Task: estimate the harmonic transition-state theory on optB88-vdW//rev-vdW-DF2 result for the reaction Zr(MeCp)* → Zr* + (MeCp)* on Al-terminated D023-ZrAl3(110) (remark: the same calculation in rev-vdW-DF2 missed its lab check on barriers).
Answer: log10 of the forward rate constant in s⁻¹ (200 °C) -11.7, log10 of the forward rate constant in s⁻¹ (300 °C) -7.6, log10 of the forward rate constant in s⁻¹ (400 °C) -4.6 and log10 of the backward rate constant in s⁻¹ (300 °C, per site at unit coverages) 8.9

Q: What does harmonic transition-state theory on RPBE//rev-vdW-DF2 give for RuO4(ads) → RuO3(ads) + O(ads) on Ru(10-15) at a CO precoverage of 8.9 nm⁻² (A = 1.35 nm²) (remark: the layer rearranges into a higher form than its reference, and a lower one may exist; the barrier may be too high, as the path starts above the reactants' lowest state; the search may have missed a lower arrangement of the layer; the saddle is mainly another motion than the bond's breaking; may be too fast, as any rise to the separated fragments isn't counted)?
A: The log10 of the forward rate constant in s⁻¹ (200 °C) is 5.1, the log10 of the forward rate constant in s⁻¹ (300 °C) is 6.4 and the log10 of the forward rate constant in s⁻¹ (400 °C) is 7.4.